monoclinic InNaCs2Cl4 (P2/m, #10) was studied in rSCAN, where its electron effective mass equals 0.69 mₑ. trigonal Pt4Se7S (P3m1, #156) was studied in rev-vdW-DF2, where its heat of formation equals -0.4 eV per atom. orthorhombic Zn4SSe2Te (Amm2, #38) was studied in DFT-LDA, where its heat of formation equals -0.6 eV per atom. Within r2SCAN meta-GGA, rhombohedral CsSbTe2 (R3m, #160) is found to have a calculated minimum direct band gap of 1.381 eV. tetragonal ZnCdS2 (P-4m2, #115) (-0.8% uniaxial strain parallel to [001]) was studied in DSH, where its calculated electronic band gap equals 3.0 eV. Within WC, rock-salt gallium(II) telluride (under uniaxial strain of -3% in the [111] direction, other dimensions fixed) is found to have an electronic density of states near the Fermi level (within about 0.2 eV) of 0.394 states/eV per atom and a ⟨vF⟩ of 11.52 10⁵ m/s. Within DFT (PBEsol), LiSr2AuO4 (P4/mmm) is found to have a B0 of 97 GPa. Within r2SCAN meta-GGA, cubic ZrSr6O8 (Fm-3m, #225) (at 6 gigapascals) is found to have a calculated minimum direct band gap of 4.399 eV.